Task: estimate the r²SCAN result for Rh1 Ru4 Ta5 (space group No. 123).
Answer: shear modulus 85.8 GPa, Young's modulus 232 GPa, Poisson ratio 0.35, density 14.8 g/cm³, hydrostatic bulk modulus 259 GPa and universal anisotropy index 0.24

Q: What does r²SCAN give for Mn1 Zn11 Zr1 (space group No. 12)?
A: The shear modulus is 60.5 GPa, the Young's modulus is 152 GPa, the Poisson ratio is 0.26, the density is 7.52 g/cm³, the hydrostatic bulk modulus is 103 GPa and the universal anisotropy index is 0.57.

Q: What does r²SCAN give for Pt2 Rh3 Ru4 (space group No. 12)?
A: The shear modulus is 179 GPa, the Young's modulus is 449 GPa, the Poisson ratio is 0.25, the density is 14.6 g/cm³, the hydrostatic bulk modulus is 302 GPa and the universal anisotropy index is 0.25.

Q: What does r²SCAN give for Cr4TiSe8 (space group P-3m1)?
A: The shear modulus is 35.4 GPa, the Young's modulus is 85.6 GPa, the Poisson ratio is 0.21, the density is 5.45 g/cm³, the hydrostatic bulk modulus is 47.1 GPa and the universal anisotropy index is 0.33.

Q: What does r²SCAN give for sodalite-type Ca4Al6O13?
A: The shear modulus is 35.3 GPa, the Young's modulus is 94.9 GPa, the Poisson ratio is 0.34, the density is 2.59 g/cm³, the hydrostatic bulk modulus is 101 GPa and the universal anisotropy index is 0.09.
Experiment gives it a density of 2.5 g/cm³ (sodalite type, single crystal, directly measured density).

Task: estimate the r²SCAN result for K4UO2(CO3)3 (space group C2/c).
Answer: shear modulus 15.7 GPa, Young's modulus 40.5 GPa, Poisson ratio 0.29, density 3.51 g/cm³, hydrostatic bulk modulus 31.7 GPa and universal anisotropy index 0.60
When it is measured, the density is 3.531 g/cm³ (agricolaite, calculated from X-ray cell, X-ray density).

Task: estimate the r²SCAN result for Sb4 Ta5 (space group No. 87).
Answer: shear modulus 58.0 GPa, Young's modulus 148 GPa, Poisson ratio 0.28, density 12.2 g/cm³, hydrostatic bulk modulus 111 GPa and universal anisotropy index 1.8

Task: estimate the r²SCAN result for Ga3 Rh2 Ru1 Sc3 (space group No. 189).
Answer: shear modulus 31.8 GPa, Young's modulus 88.3 GPa, Poisson ratio 0.39, density 7.28 g/cm³, hydrostatic bulk modulus 121 GPa and universal anisotropy index 1.5